Simulation summary

| Compound | Symmetry | Theory | Remark | Result |
|---|---|---|---|---|
| Al2FeTa | #12 | r2SCAN meta-GGA | - | largest atomic moment 2.15 μB; magnetisation 0.00 T; size of the spin polarisation at Fermi level 0.00 %; lead of parallel spins over the best other order -27.2 meV per magnetic atom |
| In2IrCo3Hf2 | #224 | r2SCAN meta-GGA | - | largest atomic moment 1.50 μB; magnetisation 0.00 T; size of the spin polarisation at Fermi level 0.00 %; lead of parallel spins over the best other order -83 meV per magnetic atom |
| AuMnSi2 | #123 | r2SCAN meta-GGA | - | largest atomic moment 0.80 μB; magnetisation 0.01 T; size of the spin polarisation at Fermi level 2 %; lead of parallel spins over the best other order -13 meV per magnetic atom |
| ScLaC2 | #6 | r2SCAN+rVV10 | the magnetic order is undecided | largest atomic moment 0.05 μB; magnetisation 0.06 T; size of the spin polarisation at Fermi level 14 % |
| SnCo2BaN2 | #47 | r2SCAN meta-GGA | - | largest atomic moment 1.20 μB; magnetisation 0.00 T; size of the spin polarisation at Fermi level 0.00 %; lead of parallel spins over the best other order -71 meV per magnetic atom |
| AlMn3LaN4 | #88 | r2SCAN meta-GGA | - | largest atomic moment 3.53 μB; lead of parallel spins over the best other order -367 meV per magnetic atom |
| CuBa4N3 | #2 | r2SCAN meta-GGA | - | largest atomic moment 0.21 μB; magnetisation 0.00 T; lead of parallel spins over the best other order -78 meV per magnetic atom |
| Fe2CoNi2Pt | P4/mmm | r2SCAN meta-GGA | - | largest atomic moment 3.08 μB; magnetisation 1.57 T; size of the spin polarisation at Fermi level 66 %; lead of parallel spins over the best other order 6 meV per magnetic atom |
| YFe5 | F-43m | r2SCAN meta-GGA | - | largest atomic moment 3.12 μB; magnetisation 1.64 T; size of the spin polarisation at Fermi level 83 %; lead of parallel spins over the best other order 112 meV per magnetic atom |
| FeBSe3 | #2 | r2SCAN+rVV10 | - | largest atomic moment 3.05 μB; magnetisation 0.00 T; lead of parallel spins over the best other order -263 meV per magnetic atom |
| GaCr2Ge | #129 | r2SCAN meta-GGA | the magnetic order is undecided | largest atomic moment 2.68 μB; magnetisation 0.61 T; size of the spin polarisation at Fermi level 48 % |
| Zn2NiBa2P3 | #194 | r2SCAN meta-GGA | the magnetic order is undecided | largest atomic moment 0.22 μB; magnetisation 0.02 T; size of the spin polarisation at Fermi level 63 %; lead of parallel spins over the best other order 0.0 meV per magnetic atom |